| Compound | Symmetry | System | Theory | Remark | me* [m_0] | experiment |
|---|---|---|---|---|---|---|
| orthorhombic Rb₂I₃BrF₂ | #63 | Amm2 order with 50% unlike pairs | optB88-vdW | - | 0.39 | - |
| rhombohedral AlCuS₂ | #166 | on the lattice of ScCuS2 | DFT-r2SCAN | - | 0.39 | unstrained AlCuS2 (I-42d): electron mass 0.12 m_e (single crystal, exciton reflectivity analysis) |
| monoclinic GaCl₃ | #14 | at 8 GPa | GLLB-SC | - | 0.69 | - |
| rhombohedral Ca₃Ni₂O₆ | #167 | - | DFT-r2SCAN | - | 2.13 | - |
| rhombohedral AgCl | #160 | - | DFT-PBEsol | - | 0.26 | AgCl (Fm-3m): electron mass 0.43 m_e (polaron mass, cyclotron resonance) |
| orthorhombic Bi₂TeO₆ | #64 | - | r2SCAN+rVV10 | - | 0.47 | - |
| rhombohedral GaS | #166 | +2.4% uniaxial strain along [11-20], other dimensions held | DFT-r2SCAN | - | 0.22 | - |
| Cs2LiRhF6 | Fm-3m | - | DFT-PBEsol | - | 2.48 | - |
| β-TeO₂ | #61 | -3% biaxial strain in the (001) plane | r2SCAN+D3(BJ) | - | 0.49 | - |
| tetragonal Cu₂CdTiTe₄ | #121 | - | N12 | doubtful | 0.77 | - |
| ThRhAs | F-43m | on the lattice of ThRhSb | DFT-r2SCAN | doubtful: the gap is so narrow that the bands may be inverted | 0.06 | - |
| C6H4N2O4 | P21/c | at 1.5 GPa | HSE06+D3 | - | 2.20 | - |